Computed values

- orthorhombic ordered Ga0.6Al0.4P [Imm2], (100) facet, 7.7 Å thick film: MACE-MPA-0 (machine-learned potential) surface energy 0.75 J/m^2